First-principles data

* amorphous InZnO_x (In/Zn = 5/1), O atom (bonded to 3 In; to 4 In and 1 Zn without the defect; 1.53 Å from the defect) at interstitial H (charge -1; as a hydroxyl; nearest metals Zn at 2.2 Å, In at 2.4 Å, In at 2.5 Å, In at 2.7 Å and In at 3.1 Å): LAK on r2SCAN geometries (remark: such values missed their lab check; a learned potential made the glass; the structure isn't a minimum in HSE06; it may ionize in a larger cell; metals trap two of the electrons, and in HSE06 such forms are almost never as stable as charge +1; includes a lasting rearrangement of the glass) C_Q(¹⁷O) -1.32 MHz